{"compound": "Li2AgAsO4", "space_group": "I-42m, tetragonal", "method": "r2SCAN meta-GGA", "atomic volume [A^3/atom]": 11.6}
{"compound": "AuCrS2", "space_group": "R3m", "method": "r2SCAN meta-GGA", "theoretical band gap [eV]": 1.13}
{"compound": "Sc6Zn2Al", "space_group": "Immm", "method": "r2SCAN meta-GGA", "bare Drude plasma energy [eV]": 1.55, "lowest of the three principal unscreened plasma energies [eV]": 1.32, "energy of the lowest plasmon mode [eV]": 13.27, "negative of the ratio of the real to the imaginary part of the permittivity at 633 nm": 0.32, "opaque-surface solar absorptance α_sol [%]": 41, "daylight transmittance of a 10 nm film [%]": 31}
{"compound": "NaCaCeCl6", "space_group": "P-31c, trigonal", "method": "r2SCAN+U", "distance between the nearest calcium and chlorine atoms [Å]": 2.74, "distance between the nearest cerium and chlorine atoms [Å]": 2.77, "distance between the nearest sodium and chlorine atoms [Å]": 2.89}
{"compound": "PtGeTe", "space_group": "Pbca, orthorhombic", "method": "r2SCAN meta-GGA", "formation energy from the elements [eV per atom]": -0.51}
{"compound": "Mg4Pt5In", "space_group": "P4/mmm", "method": "r2SCAN meta-GGA", "distance between the nearest magnesium and platinum atoms [Å]": 2.73, "distance between the nearest platinum and indium atoms [Å]": 2.84}
{"compound": "CsCl-type YSb", "space_group": "Pm-3m", "method": "r2SCAN+rVV10", "remark": "elastically unstable", "elastic constant C11 [GPa]": 96.3, "elastic constant C12 [GPa]": 56.6, "elastic constant C44 [GPa]": -38.3}
{"compound": "SrCuPdF6", "space_group": "C2", "method": "r2SCAN+U", "formation energy from the elements [eV per atom]": -2.47}
{"compound": "BiCuSe3", "space_group": "C2/m, monoclinic", "method": "r2SCAN+rVV10", "bare Drude plasma energy [eV]": 2.16, "lowest of the three principal unscreened plasma energies [eV]": 0.96, "energy of the lowest plasmon mode [eV]": 17.64, "opaque-surface solar absorptance α_sol [%]": 59, "daylight transmittance of a 10 nm film [%]": 33, "hyperbolic bandwidth [eV]": 0.48}
{"compound": "Ca2MgTeO6", "space_group": "P21/c, monoclinic", "method": "r2SCAN meta-GGA", "∂Eg/∂p [meV/GPa]": 61.5, "theoretical band gap volume deformation potential [eV]": -8.64, "theoretical direct-gap volume deformation potential aV [eV]": -8.73, "bulk modulus [GPa]": 141}
{"compound": "Rb2CeBr6", "space_group": "P21/c, monoclinic", "method": "r2SCAN+rVV10", "hole effective mass mh* normal to the (001) plane [mₑ]": 2.0, "effective hole mass parallel to b [mₑ]": 3.6, "effective mass of holes in the a direction [mₑ]": 4.0}
{"compound": "ScNi2Al2", "space_group": "P4/nmm", "method": "r2SCAN meta-GGA", "plasma frequency [eV]": 4.40, "r.m.s. Fermi speed [×10⁵ m/s]": 4.57, "figure of merit ρ0λ [×10⁻¹⁶ Ω m²]": 11.8, "minimum plasma energy ħω_p [eV]": 2.69, "max. plasma freq. [eV]": 5.04, "resistivity–mean free path product along the best axis [×10⁻¹⁶ Ω m²]": 8.92}